DFT results

Q: What does transition-state theory on rev-vdW-DF2//r²SCAN+rVV10 give for Mo(CO)6 adsorbed on a full inhibitor layer of butylphosphonic acid (bound by BuPO3H2 → PC4H10O3* + ½ H2; 5.4 per nm²) on bare W(110) surface (1.48 nm² cell) (remark: not checked against measurements; with estimated vibrations)?
A: The log10(k_des/s⁻¹) for molecular desorption at 150 °C is 12.6.

Q: What does transition-state theory on optB88-vdW//r²SCAN+rVV10 give for MoO2Cl2 adsorbed on a full inhibitor layer of 1-hexyne (bound by BuCCH → C6H9* + ½ H2; 5.6 per nm²) on clean (100)-oriented TiN surface (1.78 nm² cell) (remark: not checked against measurements; with estimated vibrations)?
A: The log10(k_des/s⁻¹) for molecular desorption at 250 °C is 12.0 and the log10(k_des/s⁻¹) for molecular desorption at 400 °C is 13.0.

Q: What does transition-state theory on r²SCAN+rVV10 give for pentakis(dimethylamido)tantalum adsorbed on a full inhibitor layer of bis(dimethylamino)dimethylsilane (bound by SiMe2(NMe2)2 → SiC6H17N2* + ½ H2; 1.9 per nm²) on bare Ru(0001) surface (1.57 nm² cell) (remark: not checked against measurements; with estimated vibrations)?
A: The log10(k_des/s⁻¹) for molecular desorption at 150 °C is 12.3.

Q: What does transition-state theory on HSE06-D3(BJ)//r²SCAN+rVV10 give for HfCl4 adsorbed on a full inhibitor layer of (dimethylamino)trimethylsilane (bound by SiMe3(NMe2) + H* → SiC3H9* + C2H7N; 2.0 per nm²) on β-Si₃N₄(0001) with surface group densities of 6.0 nm⁻² (OH) and 6.0 nm⁻² (NH) (1.50 nm² cell) (remark: not checked against measurements; the slab has a lower form; with estimated vibrations)?
A: The log10(k_des/s⁻¹) for molecular desorption at 150 °C is 12.5.

Task: estimate the transition-state theory on r²SCAN+rVV10 result for tricarbonyl(trimethylenemethane)ruthenium adsorbed on a full inhibitor layer of HCOOH (bound by HCOOH + OH* → CHO2* + H2O; 1.4 per nm²) on model SiOCH: methylated a-SiO₂, 2.8 Si-CH₃ nm⁻², 1.4 OH nm⁻² (1.45 nm² cell) (remark: not checked against measurements; one patch of a glass that a learned potential made; the slab may have a lower form; with estimated vibrations).
Answer: log10(k_des/s⁻¹) for molecular desorption at 150 °C 12.7

Q: What does transition-state theory on rev-vdW-DF2//r²SCAN+rVV10 give for tetraisopropoxohafnium adsorbed on a full inhibitor layer of aniline (bound by aniline → C6H6N* + ½ H2; 5.4 per nm²), less one molecule per cell, on bare Cu(111) (1.48 nm² cell) (remark: not checked against measurements; with estimated vibrations)?
A: The log10(k_des/s⁻¹) for molecular desorption at 150 °C is 11.7.

Q: What does transition-state theory on rev-vdW-DF2//r²SCAN+rVV10 give for WCl5 adsorbed on a full inhibitor layer of aniline (bound by aniline + OH* → C6H6N* + H2O; 4.5 per nm²), less one molecule per cell, on amorphous Al2O3 with 7.2 OH per nm² (1.11 nm² cell) (remark: not checked against measurements; one patch of a glass that a learned potential made; the slab has a lower form; with estimated vibrations)?
A: The log10(k_des/s⁻¹) for molecular desorption at 250 °C is 12.6.